Calculations on the (001) surface of Pd2AuCu2 (C2/m) (12.9 Å film) with r2SCAN meta-GGA (remark: doubtful) yield a D(E) averaged from about 0.2 eV below to about 0.2 eV above EF of 0.302 states/eV per atom. Calculations on neutral C at an interstitial site in Cu3Sn (I4/mmm) (32-atom cell, Sn-rich) with PET-OMat-S (machine-learned potential) yield a ΔEf of 2.77 eV. With PET-OMat-S (machine-learned potential), we obtain for a neutral N vacancy (site 4 of 6) in ScAl2N3 (P3m1) (48-atom cell, from the pure elements) a ΔEf of 3.98 eV. With r2SCAN meta-GGA, we obtain for Be2SnPbSb4 (I-4) a formation energy from the elements of 0.01 eV/atom. Calculations on In2TeSe (P2/m) with PET-MAD-S 1.6+D3(BJ) (machine-learned potential) yield an atomic volume of 32.5 Å³ per atom. With N12-SX, we obtain for the (001) surface plane of α-cristobalite SiO2 (P41212) (10.6 Å film) a calculated energy band gap of 5.65 eV. As measured, bulk SiO2 (phase not stated) has a band gap of 9.0 eV (300 K). Calculations on Ge2Bi2S5 (P-3m1) with HSE06 hybrid DFT yield a calculated energy band gap of 0.97 eV. Calculations on MgGeP2 (I-42d) with r2SCAN meta-GGA yield a calculated largest eigenvalue gap in the neighborhood of the Fermi level of 1.733 eV and a calculated electronic gap between occupied and empty levels of 1.733 eV. In the lab, MgGeP2 (sphalerite, F-43m) shows a band gap of 2.0 eV. Calculations on a neutral Cu vacancy (6-fold site) in Mn3Cu3Se8 (R-3m) (28-atom cell) with HSE06 hybrid DFT yield a net spin magnetic moment per cell of 15.05 μ_B and a maximum local spin moment of 3.928 μ_B. With DFT (PBEsol), we obtain for the (010) surface plane of Fe2Pt2Pd5 (C2/m) (5.7 Å film) a D(E) averaged from about 0.2 eV below to about 0.2 eV above EF of 1.115 states/eV per atom, a spin polarization near the Fermi level of -28.14 % and a maximum local spin moment of 3.330 μ_B. Calculations on WMoIrAg (Pmm2) with MACE-MPA-0 (machine-learned potential) yield a bulk modulus B of 217 GPa. Calculations on CaLaZn (I4mm) with r2SCAN meta-GGA yield an a-axis length of 3.662 angstrom, a lattice parameter c of 13.70 angstrom, a crystal density of 4.415 g cm⁻³, an average nearest-neighbor distance of 3.168 angstrom and a minimum atomic pair distance r_min of 3.162 angstrom. With r²SCAN+rVV10, we obtain for Cr replacing Mn in CsLiMnTe2 (I-4m2) (1 in 5) (remark: not the ground state) a net spin magnetic moment per cell of 24 μ_B and a maximum local spin moment of 4.520 μ_B. Calculations on the (11-20) surface plane of NiAs-type BaO (7.5 Å film) with DFT (PBEsol) yield an ionization potential (IP) of 1.94 eV. Experimentally, BaO (Fm-3m) has an ionisation energy of 5 eV (photoemission threshold). Calculations on the (100) surface of CaZn2AlSi (I-4m2) (10.0 Å film) with r²SCAN+rVV10 yield a D(E) averaged from about 0.2 eV below to about 0.2 eV above EF of 0.343 states/eV per atom. With HSE06 hybrid DFT, we obtain for the (10-10) surface plane of Y2Cu6Al (P-3m1) (13.9 Å film) a vacuum work function of 3.02 eV.